Simulation summary

Formula  System  Theory  Remark  E_seg,min (from a bulk Rh substitutional site, negative if bound) [eV]
Rh Σ5 (001) twist GB (fcc) with Co  0.72 nm² per solute atom  RPBE  the same calculation in r2SCAN missed its lab check  -0.11